Computed values

HSE06 predicts that LiCa2InGe2 (1 0 1) in Pnma (outermost layer Li, subsurface LiGe, from the bulk band edges) has an electron affinity of 2.57 eV.
HSE06 predicts that a (0 1 0)-oriented surface of bridgmanite (MgSiO3) in Pnma (outermost layer MgO, subsurface O, from the bulk band edges) has an electron affinity of -1.47 eV.
HSE06 gives CoSF (0 0 1) in P2/m (outermost layer S, subsurface Co, from the bulk band edges) an electron affinity of 3.70 eV.
HSE06 predicts that Zn4MnS5 (1 1 -4) in Cm (outermost layer Zn4MnS5, subsurface Zn4MnS5, from the bulk band edges) has an electron affinity of 3.33 eV.